Calculated properties

Task: estimate the r²SCAN+rVV10 result for BaLiBr3 (space group Pm-3m).
Answer: volume 27.0 Å³ per atom

Q: What does DFT-PBE give for GaPdMn (space group P6_3/mmc)?
A: The volume is 14.8 Å³ per atom.

Q: What does r²SCAN+rVV10 give for trirutile-type magnesium bismuthate?
A: The volume is 12.6 Å³ per atom.

Task: estimate the DFT-r2SCAN result for Ta2FeCo3Al2 (space group P-4m2).
Answer: volume 12.9 Å³ per atom

Q: What does DFT-r2SCAN give for Cu5Sc (space group F-43m)?
A: The volume is 13.2 Å³ per atom.

Q: What does DFT-PBEsol give for Re6MnFe (space group Cmcm)?
A: The volume is 13.6 Å³ per atom.

Q: What does DFT-r2SCAN give for Ta2ZnAl3 (space group P63/mmc)?
A: The volume is 15.2 Å³ per atom.

Q: What does DFT-PBE give for BiCs (space group P3_121)?
A: The volume is 56.1 Å³ per atom.

Q: What does DFT-r2SCAN give for NaTcO(PO4) (space group C2/c)?
A: The volume is 11.5 Å³ per atom.

Task: estimate the r²SCAN+rVV10 result for TlNa3Br4 (space group Pmmm).
Answer: volume 28.9 Å³ per atom

Task: estimate the DFT-r2SCAN result for Fe2ScH4 (space group I4_1/a).
Answer: volume 7.8 Å³ per atom

Task: estimate the DFT-PBE result for Co3Cr3SiAs2 (space group P-62m).
Answer: volume 12.6 Å³ per atom